Formula & Case & Theory & Remark & log₁₀ of the uptake selectivity ratio, TiN(100) over SiO2, at 150 °C & log₁₀ of the uptake selectivity ratio, TiN(100) over SiO2, at 250 °C & log₁₀ of the uptake selectivity ratio, TiN(100) over SiO2, at 350 °C \\
\hline
TiN(100) (bare) versus OH-terminated a-SiO2 at 4.1 per nm² & initial uptake of HfCl4 after the inhibitor butylphosphonic acid (100 Pa; a full layer wherever it stays), precursor partial pressure 10 Pa & transition-state theory on r2SCAN+rVV10 (no better than guessing on published processes) & this method missed its lab check on sticking probabilities; first steps on ideal surfaces, not a film's selectivity; one patch of a glass that a learned potential made; the slab has a lower form; this approach missed its lab check on selectivity; uptake on SiO2 may be too high; uptake on TiN(100) may be too low & -61.0 & -50.3 & -43.0 \\